Computed values

With DFT-HSE06, we obtain for ZnGePSb in Cc a volumetric mass density of 5.040 g cm⁻³, a nearest-neighbor distance averaged over all atoms of 2.428 Å, a lattice parameter a of 8.215 Å, a unit cell dimension b of 8.220 Å, a cell length c of 6.943 Å and a conventional unit-cell parameter β of 125.2 deg.
Calculations on NiAgIn4 in P4/nbm (1 + 1 superlattice) with DFT (LDA) (remark: doubtful: it includes the strain energy of another functional's geometry) yield an E_f of -0.08 eV per atom.
With PBEsol+SOC, we obtain for A15 Mo₃Sn in Pm-3n a near-Fermi-level density of states (DOS, window half-width ≈ 0.4 eV) of 0.592 states/eV per atom.
With DFT-r2SCAN, we obtain for Zr8MnNi in C2/m (2 + 2 superlattice) a volumetric mass density of 6.808 g cm⁻³, a nearest-neighbor distance averaged over all atoms of 2.729 Å, a lattice parameter a of 11.09 Å, a unit cell dimension b of 3.249 Å, a cell length c of 22.85 Å and a conventional unit-cell parameter β of 90.57 deg.
Calculations on BaSrCa₂Ag₂ in C2/m (2 + 2 superlattice) with DFT-r2SCAN yield an E_f of -0.15 eV per atom.
With SCAN, we obtain for B2 IrAl a near-Fermi-level density of states (DOS, window half-width ≈ 0.4 eV) of 0.293 states/eV per atom.
With r2SCAN+D3(BJ), we obtain for a two-dimensional (2D) nanosheet of Ti₂PSe₂ (two layers, parallel, Se over P) a work function φ of 5.44 eV.
Calculations on MnFeB in P4/nbm (2 + 2 superlattice) with DFT-PBEsol yield an E_f of -0.42 eV per atom.